{"compound": "SiO₂ on pseudomorphic Si₀.₇₅Ge₀.₂₅(001) with the in-plane lattice constant of Si", "system": "Si dangling bond (backed by two Si and one Ge, a model of the Pb1 centre) near the interface, 1.0 Å into the Si0.75Ge0.25 from interface 1, total charge +1, reaction: Si-H + H on an anion → bare Si + H2", "method": "HSE06", "remark": "one path at one site in one model; the H2 is bound to the site; the reactants have a lower arrangement; this method missed its lab check", "initial state (IS) energy with the zero set at the noninteracting neutral dangling bond, gas-phase H₂ and Si₀.₇₅Ge₀.₂₅ valence-band-edge hole [eV]": 0.11}
{"compound": "Ge2O≡Si• center near the interface of HfO₂/SiO₂ with Si₀.₇₅Ge₀.₂₅(001) coherently strained to Si", "system": "0.4 Å into the Si0.75Ge0.25 from interface 4, the lower (001) face of Si0.75Ge0.25 against SiO2, total charge +1, reaction: Si-H + H in a bond of the channel → bare Si + H2", "method": "r²SCAN", "remark": "one path at one site in one model; the same calculation in HSE06 missed its lab check", "initial state (IS) energy with the zero set at the noninteracting neutral dangling bond, gas-phase H₂ and Si₀.₇₅Ge₀.₂₅ valence-band-edge hole [eV]": -0.27, "E_saddle w.r.t. isolated dangling bond (q = 0) + H₂(g) + hole at the Si₀.₇₅Ge₀.₂₅ VB edge [eV]": 0.95, "energy of the final state with respect to the bare neutral dangling bond, a free H₂ molecule and a hole at the Si₀.₇₅Ge₀.₂₅ valence band maximum [eV]": 0.10}